With PET-MAD-S 1.6+D3(BJ) (machine-learned potential), we obtain for ordered CdTe0.25S0.75 [P-43m, no. 215] (+0.8% uniaxial strain along [111]) (remark: without LO-TO splitting) a highest zone-center phonon of 272 cm-1. With GGA-PBEsol, we obtain for KScAg4O4 [I-4m2] (at 5 GPa) (remark: doubtful) a hole mass (harmonic mean over directions) of 1.640 m_e. Calculations on HfZr2TiO8 [I-42m, no. 121] with r²SCAN yield a lattice constant a of 5.031 Å, a lattice constant c of 10.40 Å, a density of 6.769 g/cm³, a mean distance to the nearest neighbour of 1.983 Å, a shortest distance from Zr to its first shell of neighbours of 2.055 Å and a longest distance from Zr to its first shell of neighbours of 2.055 Å. With GGA-PBEsol, we obtain for AlIn2GaAs2Sb2 [Pmm2] a volume of 28.5 Å³/atom. Calculations on Fe2GaN3 [Imm2] (+1.2% biaxial strain in the (100) plane) with SevenNet-0 (machine-learned potential) yield an energy relative to the unstrained cell of 1.190 meV/atom and a mean in-plane stress, positive in tension of 1.500 GPa. Calculations on Mn2OS [P21/m, no. 11] with SevenNet-l3i5 (machine-learned potential) (remark: doubtful: it relaxed to a cell whose proportions differ from the given one's by over 8%) yield a lowest optical phonon at the zone centre (negative if imaginary) of 103.9 cm⁻¹. With SevenNet-l3i5 (machine-learned potential), we obtain for BaLaFe2O6 [Fm-3m, no. 225] (-2% uniaxial strain along [111]) an energy relative to the unstrained cell of 3.092 meV/atom and a uniaxial stress, positive in tension of -3.953 GPa. Calculations on YAlN2 [P3m1, no. 156] with revPBE yield an electron effective mass of 0.31 m_e.